Simulation summary

| Compound | Space group | Case | Theory | Result |
|---|---|---|---|---|
| Zn4Ta2O9 | P-3c1 | - | r2SCAN meta-GGA | density 7.77 g/cm3; E_compound − E_competing phases 31 meV atom⁻¹; cohesive energy 5.46 eV per atom |
| palladium tin phosphide (Pd3Sn2P) | No. 36 | - | r2SCAN meta-GGA | volume 18.2 Å³ per atom |
| Mg15HgB144N16 | No. 160 | - | HSE06 hybrid DFT | theoretical band gap with SOC 2.08 eV |
| antiperovskite Ca3SnO | Pm-3m | - | r2SCAN+rVV10 | density 3.83 g/cm3; cohesive energy 4.44 eV per atom |
| intermetallic Mg2Ag5Ga3 | No. 15 | (210) facet | r2SCAN meta-GGA | vacuum work function 4.19 eV |
| beta-KBiS2 | - | - | r2SCAN+rVV10 | formation energy E_f of the most favorable swap defect between two different elements 1.15 eV |
| chalcopyrite BeSnAs2 | No. 122 | (110) facet | the study of adsorption in HSE06+D4 (starting from r2SCAN's structures) | E_ads(S) from HSE06+D4 -0.34 eV |
| sodium indium chloride (NaInCl4) | No. 12 | - | r2SCAN+rVV10 | theoretical electronic band gap 3.68 eV |
| double perovskite Ca2MgWO6 | - | - | r2SCAN meta-GGA | net magnetization 0.00 μB per atom |
| Ag2PbHgSeS3 | No. 8 | - | HSE06 hybrid DFT | theoretical electronic band gap 0.00 eV |
| lead telluride (PbTe2) | No. 140 | - | r2SCAN+rVV10 | formation energy E_f of the most favorable swap defect between two different elements 1.43 eV |
| Ba3Au2 | R-3 | - | DFT (PBEsol) | Wulff-averaged surface energy 0.436 J/m^2; fractional area of the dominant set of symmetry-equivalent faces on the Wulff polyhedron 37 %; flatness of the minimum-surface-energy crystal shape 1; elongation of the Wulff polyhedron 1.09; sphericity of the Wulff shape 0.95; formation energy of a 5 nm nanoparticle -0.455 eV per atom |